With DFT-r2SCAN, we obtain for Y2Ag3Al5 [Ibam] an absorptive part of the interband relative permittivity at 0.5 eV of 70, an absorptive part of the interband relative permittivity at 0.75 eV of 41, an absorptive part of the interband relative permittivity at 1 eV of 28, an absorptive part of the interband relative permittivity at 1.25 eV of 18, an absorptive part of the interband relative permittivity at 1.5 eV of 14 and an absorptive part of the interband relative permittivity at 2 eV of 15. Calculations on YLaBa2Se4 [P2/m] with r2SCAN+rVV10 yield an absorptive part of the interband relative permittivity at 3 eV of 0.35 and an absorptive part of the interband relative permittivity at 5 eV of 6.0. With DFT-r2SCAN, we obtain for Ga2Y4Ge5 [P2/m] an absorptive part of the interband relative permittivity at 3 eV of 16 and an absorptive part of the interband relative permittivity at 5 eV of 8.4. With DFT-r2SCAN, we obtain for AlTaTiC [P6_3mc] an absorptive part of the interband relative permittivity at 0.5 eV of 24, an absorptive part of the interband relative permittivity at 0.75 eV of 25, an absorptive part of the interband relative permittivity at 1 eV of 28, an absorptive part of the interband relative permittivity at 1.25 eV of 24, an absorptive part of the interband relative permittivity at 1.5 eV of 21 and an absorptive part of the interband relative permittivity at 2 eV of 14. Calculations on La4O2Se3 [C2/m] with DFT-r2SCAN yield an absorptive part of the interband relative permittivity at 3 eV of 1.7 and an absorptive part of the interband relative permittivity at 5 eV of 6.9. With DFT-r2SCAN, we obtain for Ga4Au3Sr2Si2 [Cmmm] an absorptive part of the interband relative permittivity at 0.5 eV of 58, an absorptive part of the interband relative permittivity at 0.75 eV of 35, an absorptive part of the interband relative permittivity at 1 eV of 28, an absorptive part of the interband relative permittivity at 1.25 eV of 26, an absorptive part of the interband relative permittivity at 1.5 eV of 19 and an absorptive part of the interband relative permittivity at 2 eV of 15. With DFT-r2SCAN, we obtain for La2PdCu3 [Fmmm] an absorptive part of the interband relative permittivity at 0.5 eV of 42, an absorptive part of the interband relative permittivity at 0.75 eV of 43, an absorptive part of the interband relative permittivity at 1 eV of 43, an absorptive part of the interband relative permittivity at 1.25 eV of 34, an absorptive part of the interband relative permittivity at 1.5 eV of 18 and an absorptive part of the interband relative permittivity at 2 eV of 7.5. Calculations on BiSc4AsSe2 [P2/m] with DFT-r2SCAN yield an absorptive part of the interband relative permittivity at 0.5 eV of 9.8, an absorptive part of the interband relative permittivity at 0.75 eV of 5.8, an absorptive part of the interband relative permittivity at 1 eV of 10, an absorptive part of the interband relative permittivity at 1.25 eV of 9.1, an absorptive part of the interband relative permittivity at 1.5 eV of 8.9 and an absorptive part of the interband relative permittivity at 2 eV of 9.0. Calculations on ordered FeGe0.5Si0.5 [P4/mmm] with DFT-r2SCAN yield an absorptive part of the interband relative permittivity at 0.5 eV of 30, an absorptive part of the interband relative permittivity at 0.75 eV of 16, an absorptive part of the interband relative permittivity at 1 eV of 18, an absorptive part of the interband relative permittivity at 1.25 eV of 18, an absorptive part of the interband relative permittivity at 1.5 eV of 19 and an absorptive part of the interband relative permittivity at 2 eV of 27. With DFT-r2SCAN, we obtain for Ga4PdIrSc2 [Amm2] an absorptive part of the interband relative permittivity at 0.5 eV of 59, an absorptive part of the interband relative permittivity at 0.75 eV of 27, an absorptive part of the interband relative permittivity at 1 eV of 23, an absorptive part of the interband relative permittivity at 1.25 eV of 23, an absorptive part of the interband relative permittivity at 1.5 eV of 25 and an absorptive part of the interband relative permittivity at 2 eV of 16. Calculations on NiScBN [P4/nmm] with DFT-r2SCAN yield an absorptive part of the interband relative permittivity at 0.5 eV of 18, an absorptive part of the interband relative permittivity at 0.75 eV of 8.7, an absorptive part of the interband relative permittivity at 1 eV of 6.6, an absorptive part of the interband relative permittivity at 1.25 eV of 11, an absorptive part of the interband relative permittivity at 1.5 eV of 12 and an absorptive part of the interband relative permittivity at 2 eV of 7.1. With DFT-r2SCAN, we obtain for MnCoPtGa [F-43m] an absorptive part of the interband relative permittivity at 3 eV of 14 and an absorptive part of the interband relative permittivity at 5 eV of 7.1. Calculations on Zr6P2O [C2/m] with DFT-r2SCAN yield an absorptive part of the interband relative permittivity at 3 eV of 13 and an absorptive part of the interband relative permittivity at 5 eV of 9.8. Calculations on ZnIr2B [P6_3/mmc] with DFT-r2SCAN yield an absorptive part of the interband relative permittivity at 3 eV of 9.0 and an absorptive part of the interband relative permittivity at 5 eV of 7.4. Calculations on BiHf [Pmmn] with r2SCAN+rVV10 yield an absorptive part of the interband relative permittivity at 0.5 eV of 25, an absorptive part of the interband relative permittivity at 0.75 eV of 17, an absorptive part of the interband relative permittivity at 1 eV of 11, an absorptive part of the interband relative permittivity at 1.25 eV of 9.7, an absorptive part of the interband relative permittivity at 1.5 eV of 11 and an absorptive part of the interband relative permittivity at 2 eV of 15. Calculations on Zr4TiRu5 [P4/mmm] with DFT-r2SCAN yield an absorptive part of the interband relative permittivity at 3 eV of 25 and an absorptive part of the interband relative permittivity at 5 eV of 15. Calculations on Bi4Ca2Ba3 [C2/m] with r2SCAN+rVV10 yield an absorptive part of the interband relative permittivity at 3 eV of 12 and an absorptive part of the interband relative permittivity at 5 eV of 6.1. Calculations on Mg2Ca [I4/mmm] with DFT-r2SCAN yield an absorptive part of the interband relative permittivity at 0.5 eV of 38, an absorptive part of the interband relative permittivity at 0.75 eV of 29, an absorptive part of the interband relative permittivity at 1 eV of 42, an absorptive part of the interband relative permittivity at 1.25 eV of 25, an absorptive part of the interband relative permittivity at 1.5 eV of 23 and an absorptive part of the interband relative permittivity at 2 eV of 12. With DFT-r2SCAN, we obtain for Al2TiSc [P4/mmm] an absorptive part of the interband relative permittivity at 3 eV of 13 and an absorptive part of the interband relative permittivity at 5 eV of 8.8. With r2SCAN+rVV10, we obtain for GaY8Ge3Se4 [R-3m] an absorptive part of the interband relative permittivity at 0.5 eV of 39, an absorptive part of the interband relative permittivity at 0.75 eV of 18, an absorptive part of the interband relative permittivity at 1 eV of 14, an absorptive part of the interband relative permittivity at 1.25 eV of 13, an absorptive part of the interband relative permittivity at 1.5 eV of 12 and an absorptive part of the interband relative permittivity at 2 eV of 8.7. With DFT-r2SCAN, we obtain for SnPdCa [P-62m] an absorptive part of the interband relative permittivity at 3 eV of 8.9 and an absorptive part of the interband relative permittivity at 5 eV of 6.2. Calculations on In3Au4Ag2 [C2/m] with DFT-r2SCAN yield an absorptive part of the interband relative permittivity at 0.5 eV of 83, an absorptive part of the interband relative permittivity at 0.75 eV of 59, an absorptive part of the interband relative permittivity at 1 eV of 49, an absorptive part of the interband relative permittivity at 1.25 eV of 36, an absorptive part of the interband relative permittivity at 1.5 eV of 29 and an absorptive part of the interband relative permittivity at 2 eV of 21. With DFT-r2SCAN, we obtain for Na3AuIn2 [Fd-3m] an absorptive part of the interband relative permittivity at 3 eV of 11 and an absorptive part of the interband relative permittivity at 5 eV of 2.3. With DFT-r2SCAN, we obtain for Sc2Ac2Ge2C [I4/mmm] an absorptive part of the interband relative permittivity at 3 eV of 9.9 and an absorptive part of the interband relative permittivity at 5 eV of 9.2.